Crystal, Space group, Theory, Remark, Excess enthalpy over a mechanical mixture of Pnma BiSeI and Pnma BiSeBr [meV/atom]
Bi4Se4IBr3, Pm, r²SCAN, doubtful: the cell and its end members may not have kept one structure, 3.317